formula & space group & system & method & remark & result \\
\hline
GaN & P63mc & interstitial Ni at the threading mixed (a+c) dislocation, Burgers vector 1/3⟨11-23⟩, line along [0001], glide plane (1-100), lowest core structure found, one defect per 10.4 Å of line & HSE06 on r2SCAN geometries & the same calculation in r2SCAN missed its lab check in Si; the core shifts or is rebuilt, so it depends on the defects' spacing; may not be converged with the cell's size; the clean core glided as it trapped holes & binding energy to the dislocation (positive if they attract, Fermi level 1 eV above the valence band) 3.86 eV; binding energy to the dislocation (positive if they attract, Fermi level 2.79 eV above the valence band) 5.03 eV \\
Mo & Im-3m & Ti on Mo's site at the 1/2⟨111⟩ edge dislocation, Burgers vector 1/2⟨111⟩, line along ⟨112⟩, glide plane (110), one defect per 7.7 Å of line & PBEsol & the same calculation in r2SCAN missed its lab check in other metals & binding energy to the dislocation (positive if they attract) 0.10 eV \\
hexagonal SiC (carborundum) & P6$_{3}$mc, #186 & vacant Si site at the Si-core 90° Shockley partial on the (0001) plane, 4H polytype, Burgers vector 1/3⟨1-100⟩, line along ⟨11-20⟩, glide plane (0001), core structure: glide set, with the double-period reconstruction, one defect per 12.3 Å of line & HSE06 on r2SCAN geometries & the same calculation in r2SCAN missed its lab check in Si; a neighbour fills the vacancy at the core or in the bulk & binding energy to the dislocation (positive if they attract, Fermi level 0.6 eV above the valence band) 3.18 eV; binding energy to the dislocation (positive if they attract, Fermi level 2.91 eV above the valence band) 3.49 eV \\
cubic Al (aluminium) & Fm$\bar{3}$m, #225 & Ni_Al at the 1/2⟨110⟩ edge dislocation, 1/2⟨110⟩(111) slip system, dislocation line along ⟨112⟩, one defect every 9.8 Å along the dislocation & r2SCAN on PBEsol geometries & this method missed its lab check & binding energy to the dislocation (positive if they attract) 0.36 eV \\
hexagonal Ru (elemental ruthenium) & P6$_{3}$/mmc, #194 & B interstitial at a prismatic ⟨a⟩ edge dislocation, b = 1/3⟨11-20⟩, line direction [0001], slip plane (1$\bar{1}$00), one defect per 8.5 Å of dislocation line & PBEsol & the same calculation in r2SCAN missed its lab check in other metals & binding energy to the dislocation (positive if they attract) 2.20 eV \\
cubic Fe (elemental iron) & Im$\bar{3}$m, #229 & Mn_Fe at the 1/2⟨111⟩ edge dislocation, 1/2⟨111⟩(110) slip system, dislocation line along ⟨112⟩, one defect every 7.0 Å along the dislocation & RPBE & the same calculation in r2SCAN missed its lab check; functionals differ widely in iron & binding energy to the dislocation (positive if they attract) 0.18 eV \\
hexagonal AlN (aluminium nitride) & P6$_{3}$mc, #186 & Si_Al at a c-type screw threading dislocation, b = [0001], u = [0001], lowest-energy core of those found, linear defect density 1/(10.0 Å) & HSE06 on r2SCAN geometries & the same calculation in r2SCAN missed its lab check in Si & binding energy to the dislocation (positive if they attract, charge +1) 0.72 eV \\
GaAs & F-43m & As vacancy at the Ga core of the 90° Shockley partial, Burgers vector 1/6⟨112⟩, line along ⟨110⟩, glide plane (111), core structure: glide set, with the double-period reconstruction, one defect per 16.0 Å of line & HSE06 on r2SCAN geometries & the same calculation in r2SCAN missed its lab check in Si; includes the potential of a charged line, which depends on the cell & binding energy to the dislocation (positive if they attract, charge +1) 1.68 eV; binding energy to the dislocation (positive if they attract, charge -1) 1.27 eV \\
cubic Si (elemental silicon) & Fd$\bar{3}$m, #227 & H interstitial at the 90° Shockley partial dislocation, Burgers vector 1/6⟨112⟩, line along ⟨110⟩, glide plane (111), core structure: glide set, with the double-period reconstruction, one defect per 15.4 Å of line & dielectric-dependent r2SCAN hybrid on r2SCAN geometries & the same calculation in r2SCAN missed its lab check & binding energy to the dislocation (positive if they attract, charge +1) 0.43 eV \\
cubic InP (indium monophosphide) & F$\bar{4}$3m, #216 & In vacancy at the undissociated screw dislocation, Burgers vector 1/2⟨110⟩, line along ⟨110⟩, core structure: glide set, reconstructed with a double period, one defect per 16.7 Å of line & dielectric-dependent r2SCAN hybrid on r2SCAN geometries & the same calculation in r2SCAN missed its lab check in Si; a neighbour fills the vacancy at the core or in the bulk & binding energy to the dislocation (positive if they attract, charge +1) 1.65 eV \\
cubic W (wolfram) & Im$\bar{3}$m, #229 & Cu_W at the 1/2⟨111⟩ edge dislocation, 1/2⟨111⟩(110) slip system, dislocation line along ⟨112⟩, one defect every 7.7 Å along the dislocation & RPBE on PBEsol geometries & the same calculation in r2SCAN missed its lab check & binding energy to the dislocation (positive if they attract) 1.35 eV \\
cubic Rh (elemental rhodium) & Fm$\bar{3}$m, #225 & substitutional Mn (Rh site) at the 1/2⟨110⟩ dislocation of 60° character, 1/2⟨110⟩(111) slip system, dislocation line along ⟨110⟩, one defect every 8.0 Å along the dislocation & RPBE on PBEsol geometries & the same calculation in r2SCAN missed its lab check in other metals & binding energy to the dislocation (positive if they attract) 0.13 eV \\